- Co2Si [Pnma], random distribution of interstitial oxygen, c = 3.1/100 per lattice site, FM starting guess: LDA on PBEsol geometries (remark: any ferromagnetism of this host is weak, and may not be real) Fermi-level DOS per atom 0.88 states/(eV atom)